Crystal, System, Method, Remark, Result
β-Si3N4(0001) with 6.0 NH2 and 6.0 NH per nm², "etch step (*N)TiF3 + HCl(g) → *NH + TiClF3(g) (HCl breaking the last Ti-N back bond; once the site has reacted with 2 HF; Ti in place of the reacting Si atom; the site also has a dative bond to *NH; the site also has a dative bond to *NH2), 1.50 nm² cell", transition-state theory on r2SCAN+rVV10, this method missed its lab check on barriers; a higher saddle may lie on the way; a lower path may exist; a proton is already shared or passed in the adsorbed state; the reference surface relaxed to a lower form, base-10 logarithm of the first-order rate constant in s⁻¹ for reaction of the adsorbed reactant at 25 °C -55.0; base-10 logarithm of the first-order rate constant in s⁻¹ for reaction of the adsorbed reactant at 250 °C -25.6; base-10 logarithm of the first-order rate constant in s⁻¹ for reaction of the adsorbed reactant at 600 °C -9.9
α-cristobalite SiO₂(101) bearing 2.4 OSiMe3 groups and 2.4 OH groups per nm², "reaction O-H* + InMe3 → O-InMe2* + CH4 (first ligand exchange), simulation box cross-sectional area: 1.63 nm2", transition-state theory on rev-vdW-DF2//r2SCAN+rVV10, r2SCAN+rVV10 missed its lab check on barriers, log10 of the first-order rate constant in s⁻¹ for barrier crossing from the adsorbed state at 300 °C 7.7; log10 of the first-order rate constant in s⁻¹ for barrier crossing from the adsorbed state at 400 °C 8.4